DFT results

MgBe$_2$Br$_6$ [No. 25]
functional: r²SCAN
electronic permittivity: 3.16